| Compound | Symmetry | Functional | Remark | LiCl–LiF mixing energy (Fm-3m endmembers as reference) [meV atom⁻¹] |
|---|---|---|---|---|
| Li4ClF3 | No. 221 | LDA | doubtful: the cell and its end members may not have kept one structure | 182.9 |